First-principles data

Calculations on Ho$_{2}$Ni$_{3}$Si$_{5}$ [Ibam] with r²SCAN yield a bulk modulus of 147 GPa.

Calculations on TlMnBr3 [Pnma] with HSEsol yield a volume of 28 Å³ per atom.

Calculations on CaIrSi [P4/nmm] with r²SCAN yield a bulk modulus of 81 GPa.

With r²SCAN+rVV10, we obtain for the (100) surface of Hg4Sn23 [I-43m] a work function of 4.5 eV.

With r²SCAN+U, we obtain for FePtO$_{2}$ [R$\bar{3}$m] a shear modulus of 78 GPa and a Young's modulus of 208 GPa.

With r²SCAN, we obtain for CaAg$_{11}$Al [C2/m] a shear modulus of 25 GPa and a Young's modulus of 70 GPa.

Calculations on Mg3ZnInAsSe4 [R3m] (start: r²SCAN, carriers: electrons) with G0W0@r²SCAN, with spin-orbit coupling where it matters, at 300 K yield a density-of-states mass of the electrons by G0W0 of 0.14 mₑ.

With r²SCAN, we obtain for the (011) surface of RbCuHfS$_{3}$ [Cmcm] a surface energy of 0.5 J/m².

Calculations on Sc2WOs3 [P63/mmc] with DFT-LDA yield a bulk modulus of 251 GPa.

Calculations on B$_{21}$O$_{24}$N$_{5}$ [R32] with r²SCAN yield a share of the positive part of the expansion at 300 K that modes with a negative Grüneisen parameter cancel, by r2SCAN of 19 %.

Calculations on BiCu2O2(PO4) [Pnma] (element: O, hole: whole) with r²SCAN, with a whole hole yield a first inflection of the O K edge with a whole hole of 529.3 eV, a first peak of the O K edge with a whole hole of 529.7 eV, a cross-section at the first peak of the O K edge with a whole hole of 0.197 Mb and a tallest peak of the O K edge with a whole hole of 537.4 eV.

With HSE, we obtain for SiC [Pbca] a theoretical least direct gap of 3.94 eV. When SiC (3C, F-43m) is measured, the smallest direct gap is 6.0 eV (298 K).

Calculations on Ba$_{8}$Al$_{16}$O$_{31}$ [P1] with TASK yield a theoretical excess of the least direct gap over the band gap in TASK of 0.07 eV.

With HSE, we obtain for Hf$_{4}$TiSn$_{3}$O$_{16}$ [P2] a theoretical band gap of 4.9 eV.

With r²SCAN, we obtain for BaCa$_{2}$MgCd$_{5}$AsP$_{5}$ [Cm] a formation energy of -0.8 eV per atom.

With HSE, we obtain for Zn2AsP [Pca21] a formation energy of -0.2 eV per atom.